Computed values

Crystal; Space group; Theory; Computed band gap [eV]
Zn5CdS6; P3m1, no. 156; HSE06 hybrid DFT; 2.90